Simulation summary

- NaLaS2 in R-3m: hybrid DFT (HSE06) theoretical band-gap energy 3.40 eV
- Hf2CSe in R-3m: hybrid DFT (HSE06) theoretical band-gap energy 0.00 eV
- strontium aluminum niobate (Sr2AlNbO6) in Fm-3m: PBE0 theoretical band-gap energy 5.24 eV
- ZrLiNaSe3 in C2/m, +0.8% (001) biaxial strain: MS0 theoretical band-gap energy 1.59 eV
- GaNaSe2O8 in C2/m: HSE12s theoretical band-gap energy 5.55 eV
- tantalum digermanide (TaGe2) in P6222, at a pressure of 20 GPa: hybrid DFT (HSE06) theoretical band-gap energy 0.00 eV; vs measured: TaGe2 (C40, P6222) at ambient pressure: band gap 0 eV (a metal, no gap)
- AlTiY in P4/nmm, constrained to the YHfAl lattice: PBEsol+DMFT theoretical band-gap energy 0.00 eV
- PbTe2 in Pa-3: DFT-PBEsol (remark: doubtful: the gap is so narrow that the bands may be crossed or inverted) theoretical band-gap energy 0.05 eV
- Pb5SrTe6 in C2/m: hybrid DFT (HSE06) theoretical band-gap energy 1.57 eV
- AgK2SbO4 in I-4, constrained to the K2NaSbO4 lattice: r²SCAN+D3(BJ) theoretical band-gap energy 1.16 eV
- Ir2TaTi5 in P-4m2: AM05 theoretical band-gap energy 0.00 eV
- ordered SrSn0.25Si0.5Ge0.25O3 in P1: evGW0@r²SCAN theoretical band-gap energy 5.71 eV